Formula; Space group; Theory; Result
CsGaMo2O8; P-3m1; r²SCAN; "Cs-site V_zz -3.27 ×10²¹ V/m²; Cs-site field-gradient asymmetry parameter 0.00; Cs quadrupolar coupling constant C_Q (absolute value) 0.271 MHz; Cs NQR frequency ν_NQR (highest line) 0.058 MHz; Ga-site V_zz -0.24 ×10²¹ V/m²; Ga-site field-gradient asymmetry parameter 0.00"
monoclinic erbium pentaphosphate; -; r²SCAN; "average Er Bader charge 2.40 e; average P Bader charge 3.88 e; average O Bader charge -1.56 e"